G0W0 from r²SCAN, before the exciton gives C15H8O2NF3 (space group No. 9) a calculated G₀W₀ quasiparticle gap (excitonic effects neglected) of 5.54 eV.